Compound; Symmetry; System; Theory; Remark; Result
Zr7C3N4; Cm; F substituting for N (site 2 of 4), 1 in 12; r2SCAN+rVV10; -; density of electronic states g(E) within roughly 0.4 eV on either side of the Fermi level 0.249 states/eV per atom
ordered In1.5Ga1.5Se4; R-3m, #166; Cl-on-Se substitution (ClSe) (next to 2 Ga and 2 In), on 1 of 16 sublattice sites; optB88-vdW; doubtful: it includes the strain energy of another functional's geometry; ΔE_sub -0.61 eV
CuAl4; R-3m, #166; (10-11)-oriented surface, 12.1 Å thick film; MS-PBEl; doubtful: it includes the strain energy of another functional's geometry; surface energy 1.01 J/m²
Mg4La2PtCu; Amm2, #38; neutral La vacancy defect (VLa) (next to 10 Mg and 3 Pt), 32-atom host supercell; r2SCAN; -; "mean outward displacement of first-shell atoms from the defect site -0.062 Å; greatest distance moved by any host atom 0.191 Å"
BaMgSi; Pnma; (010) surface, 7.1 Å film; HISS+SOC; -; CBM depth below vacuum 2.92 eV
Cr2Rh5; -; thin (001)-oriented layer, ~10 Å thick ({11-23} of the parent hexagonal lattice), outermost Rh replaced by Ni; PBEsol; -; "average nearest-neighbour interatomic distance 2.464 Å; thickness t measured between outermost atomic centres 8.990 Å; distance from a substituted site to the nearest host atom in the film 2.334 Å"
ScZr3Ru4; R-3m, #166; -; vdW-DF-C09; doubtful: it includes the strain energy of another functional's geometry; E_form -0.68 eV per atom
Cs2UO4; I4/mmm, #139; (100)-oriented surface, 6.6 Å thick film; r2SCAN; -; surface energy 0.53 J/m²
FeCo4Pt; -; thin (10-10)-oriented layer, thickness of about 10 Å, with substitution of the outermost Co by Pd; PBEsol; -; magnetic moment per atom 1.38 μB/atom
Ir4Rh5; I4/mmm, #139; (100)-oriented surface, 8.1 Å thick film; PBEsol; -; density of electronic states g(E) within roughly 0.2 eV on either side of the Fermi level 1.370 states/eV per atom
Si2N2O; Cmc21; -; HSE06; -; median photon energy of the optical transitions 12.85 eV
HfTi5N4; P-1; neutral Ti vacancy (site 2 of 3), 30-atom cell, from the pure elements; PET-OMat-S (machine-learned potential); -; formation energy 2.78 eV
In4HfSn2O12; P1, #1; -; PBEsol; -; E_form -2.00 eV per atom
Cd5S3Te2; Imm2; -; HSE06; -; "lattice parameter a 4.347 Å; lattice parameter b 21.88 Å; lattice parameter c 6.104 Å; D_calc 5.226 g/cc; average nearest-neighbour interatomic distance 2.604 Å; minimum distance between any two atoms 2.539 Å"
CaMgAgAu4; I-4m2, #119; -; rVV10; doubtful: it includes the strain energy of another functional's geometry; CaMgAg5–CaMgAu5 mixing energy (I-4m2 endmembers as reference) -47.80 meV/atom
HfAgZn; I4mm, #107; (110)-oriented surface, 10.8 Å thick film; r2SCAN; -; surface energy 1.46 J/m²
Ba2LaRuO6; R-3, #148; Ga-on-Ru substitution (GaRu), on 1 of 4 sublattice sites; r2SCAN; not the ground state; calculated energy gap between occupied and unoccupied states 0.000 eV
Co8Al3B; P422, #89; -; OFR2; doubtful: it includes the strain energy of another functional's geometry; E_form 0.02 eV per atom
Ni2AgAl3; P3m1, #156; neutral Ni vacancy defect (VNi) (6-fold site), 24-atom host supercell; r2SCAN; -; greatest distance moved by any host atom 0.046 Å
Ti3MoN2; C2/m, #12; -; PBEsol; -; density of electronic states g(E) within roughly 0.4 eV on either side of the Fermi level 0.619 states/eV per atom
Sr4BiTe2Br; I4/mmm, #139; (100)-oriented surface, 6.6 Å thick film; AM05; -; E_vac − E_VBM 3.55 eV
La4InTe3; I4/mmm, #139; Pb-on-In substitution (PbIn), on 1 of 4 sublattice sites; r2SCAN; -; density of electronic states g(E) within roughly 0.4 eV on either side of the Fermi level 0.464 states/eV per atom
SbSeCl; R-3m; sheet, 5 layers; PBEsol+D3(BJ); -; directional harmonic mean hole mass ⟨1/mh*⟩⁻¹ 5.478 m0
Cu4Ga3AlO8; P-3m1; -; HSE12; -; "calculated largest spacing between adjacent energy levels near the Fermi level 3.144 eV; calculated energy gap between occupied and unoccupied states 3.144 eV"
ordered InP0.2As0.8; I4/mmm, #139; -; MACE-MPA-0 (machine-learned potential); -; incompressibility 66 GPa
Ag2Cu3; P42/m, #84; -; PBEsol; -; density of electronic states g(E) within roughly 0.4 eV on either side of the Fermi level 0.285 states/eV per atom
V2O3; C2/m, #12; (100)-oriented surface, 5.0 Å thick film; r2SCAN; -; surface energy 1.08 J/m²
CrIr5; P-62m, #189; -; PBEsol; without LO-TO splitting; top zone-centre optical mode 246 cm-1
Pb2CdS3; P-3m1, #164; neutral Cd vacancy defect (VCd), 24-atom host supercell; r2SCAN; -; "mean outward displacement of first-shell atoms from the defect site 0.223 Å; greatest distance moved by any host atom 0.223 Å"
RbKBi2O4; C2; -; SevenNet-0 (machine-learned potential); -; lowest Γ-point phonon frequency excluding acoustic modes (imaginary reported as negative) 51.66 cm-1
ordered Mg0.5Hg0.5Se; Pmn21, #31; I-on-Se substitution (ISe) (next to 1 Hg and 3 Mg), on 1 of 16 sublattice sites; PET-MAD-S 1.6 (machine-learned potential); -; ΔE_sub 0.33 eV
ordered Rb0.5K0.5MgH3; P4/mmm, #123; neutral K vacancy defect (VK), 40-atom host supercell; HSE06; -; "calculated largest spacing between adjacent energy levels near the Fermi level 3.308 eV; calculated energy gap between occupied and unoccupied states 0.000 eV"